Simulation summary

r2SCAN meta-GGA gives rhombohedral titanium vanadium molybdenum oxide TiV$_{2}$MoO$_{6}$ in R3, rhombohedral (+2.4% biaxial strain in the (11-20) plane) (remark: doubtful) a lowest Γ-point phonon frequency excluding acoustic modes (imaginary reported as negative) of 176.4 cm^-1.
HSE06 hybrid DFT predicts that rhombohedral BaPdAgCd intermetallic in R3m, rhombohedral has a lowest Γ-point phonon frequency excluding acoustic modes (imaginary reported as negative) of 52.72 cm^-1.